At the G0W0 from r2SCAN level, m-lithium metazirconate shows a calculated difference between the direct and fundamental G0W0 band gaps without excitonic effects of 0.02 eV.
At the G0W0 from r2SCAN level, LZC (space group R-3, no. 148) shows a calculated difference between the direct and fundamental G0W0 band gaps without excitonic effects of 0.10 eV.
At the G0W0 from r2SCAN level, rock-salt barium selenide (space group Fm-3m, no. 225) shows a calculated difference between the direct and fundamental G0W0 band gaps without excitonic effects of 0.22 eV.
According to G0W0 from r2SCAN, Ba2TiSi2O8 (space group P4bm) has a calculated difference between the direct and fundamental G0W0 band gaps without excitonic effects of 0.07 eV.
According to G0W0 from r2SCAN, B1 strontium selenide has a calculated difference between the direct and fundamental G0W0 band gaps without excitonic effects of 0.60 eV.
At the G0W0 from r2SCAN level, B2 cesium bromide shows a calculated difference between the direct and fundamental G0W0 band gaps without excitonic effects of 0.00 eV.